First-principles data

W2Sb (I4/mmm); r²SCAN; volumetric mass density 12.36 g/cm3; cohesive energy (E_coh) 5.95 eV per atom; N(E_F) 0.231 per eV per atom
Sc3Te3Se (I4_132); r²SCAN+rVV10; volumetric mass density 5.38 g/cm3; formation energy ΔE_cp relative to the most competing phases 37 meV/atom; cohesive energy (E_coh) 4.81 eV per atom; N(E_F) 0.47 per eV per atom
La2NTe (P4/nmm); r²SCAN; volumetric mass density 6.51 g/cm3; formation energy ΔE_cp relative to the most competing phases -28 meV/atom; cohesive energy (E_coh) 5.45 eV per atom; N(E_F) 0.46 per eV per atom
CoHfN2 (P3m1); r²SCAN; volumetric mass density 9.49 g/cm3; formation energy ΔE_cp relative to the most competing phases 118 meV/atom; cohesive energy (E_coh) 6.14 eV per atom; N(E_F) 0.08 per eV per atom
Ti12SiN16 (I-43m); r²SCAN; volumetric mass density 4.73 g/cm3; formation energy ΔE_cp relative to the most competing phases 36 meV/atom; cohesive energy (E_coh) 6.46 eV per atom; N(E_F) 0.29 per eV per atom
Sn3V4O16 (P-1); r²SCAN; volumetric mass density 4.32 g/cm3; formation energy ΔE_cp relative to the most competing phases 54 meV/atom; cohesive energy (E_coh) 5.37 eV per atom
HfTiC (F-43m); r²SCAN; volumetric mass density 8.78 g/cm3; cohesive energy (E_coh) 6.95 eV per atom; N(E_F) 0.339 per eV per atom
CsCu4Sb3 (P4/mmm); r²SCAN+rVV10; volumetric mass density 6.95 g/cm3; formation energy ΔE_cp relative to the most competing phases 107 meV/atom; cohesive energy (E_coh) 3.27 eV per atom; N(E_F) 0.26 per eV per atom